B$_3$AlN$_2$As$_2$ in Pm by HSE06 => calculated lowest direct bandgap 0.650 eV
C8H9NOS in P-1, at 3 GPa by HSE06+D3 => calculated lowest direct bandgap 4.456 eV, hole effective mass (harmonic mean over directions) 1.947 mₑ
WSrBa$_2$S$_6$ in C2/m by HSE06 => calculated lowest direct bandgap 1.105 eV
In$_3$Sc$_4$N$_7$ in I4/mmm, I4/mmm ordering, 57% unlike pairs by r2SCAN => calculated lowest direct bandgap 1.004 eV